First-principles data

Crystal; Symmetry; System; Theory; Remark; Top optical phonon [cm-1]
Sr2GaO4; I4/mmm; -; SevenNet-0 (machine-learned potential); without LO-TO splitting; 541
Ag4TiTe4; I-42m; -; DFT-r2SCAN; without LO-TO splitting; 247
GaGeP; P3m1; +1.5% shear strain between [0001] and [11-20]; Hartree-Fock+SOC; without LO-TO splitting; 415
LuMn2Si2; I4/mmm; -; DFT-r2SCAN; "doubtful; without LO-TO splitting"; 396
GaSb3As4; P-3m1; -; DFT-PBEsol; without LO-TO splitting; 184
PbCd2Te3; Pmn21; -; DFT-r2SCAN; without LO-TO splitting; 155
AsCl2Br; P1; at 6 GPa; r2SCAN+D3(BJ); without LO-TO splitting; 351
MnNiPdS6; P312; -; rVV10; "not the ground state; doubtful: it relaxed to a cell whose proportions differ from the given one's by over 8%; without LO-TO splitting"; 317
AlAgZn; P-6m2; -; PET-MAD-S 1.6 (machine-learned potential); without LO-TO splitting; 187
GeSn2S2Se4; P3m1; -; r2SCAN+rVV10; without LO-TO splitting; 346
Ba2IrCu; R3m; at 2 GPa; PET-OMAD-S (machine-learned potential); without LO-TO splitting; 214
ZrGa2; P6/mmm; +4.5% shear strain between [0001] and [11-20]; DFT-HSE06; without LO-TO splitting; 301
Ba2ScO3F; P4/nmm; -0.8% uniaxial strain along [001]; DFT-HSE06; without LO-TO splitting; 609
τ-manganese aluminum; -; -; DFT-r2SCAN; without LO-TO splitting; 326
Pt3Al; Pm-3m; -; MEAM (force field); without LO-TO splitting; 358
Pd2AgGa; I4/mmm; -; DFT-HSE06; without LO-TO splitting; 206